Simulation summary

Within DFT (PBEsol), LaZnAl3As4O in P3m1 is found to have a bulk modulus K of 77 GPa. Within r2SCAN+rVV10, rhombohedral ordered CdSe0.2S0.8 in R3m is found to have a bulk modulus K of 61 GPa.